Simulation summary

Ag₃AsS₄ in Pmn2₁, Er atom occupying an Ag lattice site, site 2a at 0 0.15 0
functional: hybrid DFT (HSE06)
remark: further charges may be stable; 4f levels left out
charge-state transition level (+2/0) referenced to the VBM: 1.02 eV
charge-state transition level (+2/0) under the CBM: 0.55 eV

chalcopyrite copper aluminum diselenide in I-42d, H_i
functional: DD-RSH-CAM
remark: further charges may be stable
charge-state transition level (+1/-1) referenced to the VBM: 1.39 eV
charge-state transition level (+1/-1) under the CBM: 1.65 eV

SrTaF7 in P21/m, H_i
functional: DD-RSH-CAM
charge-state transition level (+1/-1) referenced to the VBM: 8.67 eV
charge-state transition level (+1/-1) under the CBM: 3.04 eV

Ag2BeGeSe4 in I-4, Ge_Se
functional: r2SCAN with HSE06 band edges
charge-state transition level (0/-1) referenced to the VBM: 1.14 eV
charge-state transition level (0/-1) under the CBM: 0.56 eV

Sc6TeO12 in R-3, Sc_Te
functional: r2SCAN with HSE06 band edges
charge-state transition level (-2/-3) referenced to the VBM: 1.49 eV
charge-state transition level (-2/-3) under the CBM: 3.92 eV

Cu2HgSiTe2S2 in C2, N on Te's site
functional: DD-RSH-CAM
charge-state transition level (0/-1) referenced to the VBM: 0.33 eV
charge-state transition level (0/-1) under the CBM: 0.95 eV

CaC2 (calcium carbide) in I4/mmm, P_C
functional: r2SCAN with HSE06 band edges
charge-state transition level (+1/0) referenced to the VBM: 2.54 eV
charge-state transition level (+1/0) under the CBM: 0.07 eV

BiIn2Se4 in P4/nnc, Cl_Se
functional: r2SCAN+rVV10 with HSE06 band edges
remark: further charges may be stable
charge-state transition level (+1/-1) referenced to the VBM: 1.71 eV
charge-state transition level (+1/-1) under the CBM: 0.58 eV